Calculated properties

PBEsol run on HfCoGe(001) surface (space group Pnma), 14.2 Å film finished: workfunction = 3.82 eV
HSE06 run on La2NiGaSi2(100) surface (space group Imm2), 8.3 Å film finished: workfunction = 3.23 eV
r2SCAN run on IrNi5Zn4(110) surface (space group P4/mmm), 7.4 Å film finished: workfunction = 4.75 eV
LDA run on LaPdGeN(100) surface (space group P4/nmm), 7.9 Å film finished: workfunction = 3.29 eV
HSE03 run on TiMoAl2 (space group Imm2), (010) surface, 10.5 Å film finished: workfunction = 4.30 eV
LDA run on CrRuIrGa (space group F-43m), (110) surface, 4.2 Å film (remark: not the ground state) finished: workfunction = 4.92 eV
PBEsol run on Ni3Sn(001) surface (space group Pmmn), 9.0 Å film finished: workfunction = 4.72 eV
PBEsol run on FePd2Cu (space group P4/mmm), (110) surface, 7.7 Å film finished: workfunction = 4.85 eV
r²SCAN-L run on Hf2WIrO8(010) surface (space group Cmm2), 10.2 Å film finished: workfunction = 4.52 eV
r²SCAN+rVV10 run on Pt2NiCu3(001) surface (space group I4_1/amd), 16.5 Å film finished: workfunction = 5.35 eV
r2SCAN run on MnRhP(001) surface (space group Pnma), 3.5 Å film (remark: doubtful) finished: workfunction = 4.03 eV
r2SCAN run on ZrPdSi (space group P-62m), (10-10) surface, 11.4 Å film finished: workfunction = 3.18 eV